DFT results

We ran r²SCAN with a full core hole on an O atom (neighbours Ga at 1.94 Å (which has 5 O), In at 2.08 Å (6 O), Zn at 2.12 Å (5 O), In at 2.39 Å (6 O); 2.18 Å from the defect) at an O vacancy (charge +2; the missing O was bonded to 1 In and 3 Zn; nearest metals Zn at 2.0 Å, Zn at 2.1 Å, In at 2.3 Å, Zn at 2.6 Å and In at 3.2 Å) in InGaZnO4 in the amorphous state (remark: such values missed their lab check; a learned potential made the glass) and found that its O K-edge NEXAFS onset shift referenced to the same atom without the defect is 0.20 eV and its O K-edge XANES centroid shift (same atom, with defect minus without) is 0.16 eV.